{"compound": "Fe9S8", "space_group": "Fm-3m", "method": "HSE06", "net moment [μB/atom]": 1.51}
{"compound": "La2Pt4CuSi3", "space_group": "C222", "system": "neutral vacancy on the Si sublattice (V_Si) (5-fold site), 40-atom supercell, referenced to the pure elements", "method": "MACE-MPA-0 (machine-learned potential)", "remark": "doubtful", "defect formation energy [eV]": 2.22}